DFT results

1. Pm-3m NbO(100) on Fm-3m TiN(100): r2SCAN+rVV10 work of interfacial separation 4.21 J m⁻², shortest nearest-neighbour distance across the interface 2.15 Å, CPD 0.589 eV
2. D022 NbGa3(112) covered by body-centered tetragonal In(001): r2SCAN+rVV10 work of interfacial separation 1.56 J m⁻², shortest nearest-neighbour distance across the interface 2.93 Å, CPD -0.306 eV
3. P-3m1 MgCl2(0001) on Fd-3m Si(110), fit 2: r2SCAN+rVV10 work of interfacial separation 0.144 J m⁻², shortest nearest-neighbour distance across the interface 3.55 Å, interface dipole potential step ΔV -0.301 eV
4. rhombohedral SnSb2Te4(0001) covered by antifluorite Mg2Si(111): r2SCAN+rVV10 work of interfacial separation 0.583 J m⁻², shortest nearest-neighbour distance across the interface 2.92 Å, interface dipole potential step ΔV -1.21 eV
5. Tl(0001) on YAlO3(001) (orthorhombic perovskite structure): r2SCAN+rVV10 (remark: this method failed a lab check: a work of adhesion's change between two substrates) work of separation (WoS) 0.560 J m⁻², metal–substrate work of adhesion Wa (not exceeding 2σ_metal) 0.557 J m⁻², angle of contact 79.1 °
6. cubic Rb2O(111) covered by palmierite-type Ba3V2O8(0001): r2SCAN+rVV10 work of interfacial separation 0.628 J m⁻², shortest nearest-neighbour distance across the interface 2.54 Å, interface dipole potential step ΔV 1.32 eV
7. TiSi2(001) [Fddd] covered by hcp Lu(0001): r2SCAN+rVV10 work of interfacial separation 3.17 J m⁻², shortest nearest-neighbour distance across the interface 2.65 Å, CPD -0.0616 eV
8. rock-salt MgO(100) covered by tetragonal FePd(001): r2SCAN+rVV10 (remark: this method failed a lab check: work of separation) work of interfacial separation 0.926 J m⁻²
9. film of Co(0001) on wurtzite-structured ZnO(10−10): r2SCAN+rVV10 (remark: this method failed a lab check: a work of adhesion's change between two substrates) work of separation (WoS) 1.79 J m⁻², metal–substrate work of adhesion Wa (not exceeding 2σ_metal) 1.79 J m⁻², angle of contact 107 °
10. cubic BaF2(111) covered by rhombohedral TlSbTe2(0001): r2SCAN+rVV10 work of interfacial separation 0.250 J m⁻², shortest nearest-neighbour distance across the interface 3.19 Å, interface dipole potential step ΔV 0.188 eV
11. Pm-3m KMgF3(100) on I-4m2 KGa3(112): r2SCAN+rVV10 work of interfacial separation 0.441 J m⁻², shortest nearest-neighbour distance across the interface 2.65 Å, interface dipole potential step ΔV -0.0711 eV
12. hexagonal Si3N4(10-10) covered by WC-type MoP(10-11): r2SCAN+rVV10 (remark: this method failed a lab check: work of separation) work of interfacial separation 2.38 J m⁻²